Calculated properties

zircon-type hafnium silicate, complex formed by a B-for-Si substitution and a B-for-Si substitution, charge -1, spin 1/2, about C1 symmetry, nucleus: Hf with 8 O at 2.08 to 2.37 Å, 2.32 Å from the atom with the most spin by PBEsol on HSE06 geometries (remark: this charge is never the stable one) => net unpaired spin inside the atomic Voronoi polyhedron -0.010 electrons
amorphous phase of In-Ga-Zn-O with 3:2:1 cation stoichiometry, Ga atom (bonded to 4 O; 3.75 Å from the defect) at an O vacancy holding one H (charge -1; as H on metal; the missing O was bonded to 2 In and 1 Ga; nearest metals Ga at 1.9 Å, In at 2.3 Å, In at 2.3 Å, In at 3.3 Å and In at 3.5 Å) by HSE06 on r2SCAN geometries (remark: such values missed their lab check; a learned potential made the glass; it may ionize in a larger cell; metals trap two of the electrons, and in HSE06 such forms are almost never as stable as charge +1) => ⁷¹Ga QCC (C_Q) 8.3 MHz
H:MgZnO₂ (Pmc2₁) at [H] = 6.6×10²⁰ cm⁻³, i.e. 1.56% of the O sites, ordered alloy, periodic array of neutral dopants, site beside 2 Mg and 2 Zn, at the undoped r2SCAN lattice, site symmetry m, no spin-orbit coupling by TASK on r2SCAN geometries (remark: the same calculation in HSE06 missed its lab check; another form is close in energy, and other methods may prefer it; the Fermi level is uncertain) => EF relative to the VB edge 4.377 eV, upward shift of the absorption onset energy 0.605 eV
a Si dangling bond (backed by three C) with added S near the interface of SiO2 on the polar faces of 4H-SiC, 0.8 Å into the 4H-SiC from interface 1, the Si face, (0001), of 4H-SiC against SiO2 by HSE06 (remark: one site in one model; the passivant also bonds to other atoms; its rebonding leaves an atom further out short of a bond) => integrated spin density in charge state 0 1 Bohr magnetons, length of the shortest bond formed by the S atom, with Si, charge state 0 2.238 Å, intrinsic atomic orbital (IAO) partial charge of S in charge state 0 -0.27 e, max. Hirshfeld spin per atom (C, q = 0) 0.62 Bohr magnetons
H₂* + Cl* → HCl* + H* step on Ni/Si-terminated NiSi(111) bearing a Cl precoverage of 6.9 atoms per nm², in-plane cell area 1.16 nm² by RPBE//rev-vdW-DF2 (remark: the layer rearranges into a higher form than its reference, and a lower one may exist) => E_act vs. separately adsorbed reactants 1.13 eV, ETS − E(separately adsorbed products) 0.69 eV
amorphous phase of MgSiO₃, one Kr atom, lowest-energy solute site in one amorphous cell, centred 2.69 Å from the nearest atom of the solute-free host, minimum solute–host separation r(Kr–O) = 2.85 Å by r2SCAN+rVV10 (remark: not checked against measurements; a learned potential made the glass; bonds of the glass change; counted from a lower form of the glass) => ΔE_sol (free gas → dissolved state, negative if exothermic) 0.01 eV, solution-energy zero-point correction ΔE_ZPE 0.01 eV
IrCl(CO)₃ adsorbed on the Ir(111) surface precovered with 6.8 × 10^14 Cl atoms/cm², in-plane cell area 1.03 nm² by r2SCAN+rVV10//rev-vdW-DF2 (remark: the same calculation in rev-vdW-DF2 missed its lab check on clean surfaces) => Ead (negative = bound) -2.04 eV
V_O near the Al₂O₃/In₀.₅Ga₀.₅As(110) interface, 0.3 Å into the amorphous Al2O3 from interface 1, the upper (110) face of In0.5Ga0.5As against Al2O3, at a site bonded to 2 Al + 1 Ga, Fermi level at the VBM of In0.5Ga0.5As, against O2 molecules by HSE06 (remark: one site in one model; includes a wider rearrangement of the stack; the carrier is trapped on other atoms nearby; not converged with the cell's size; not checked against measurements) => formation energy of the defect with charge q = +1 3.79 eV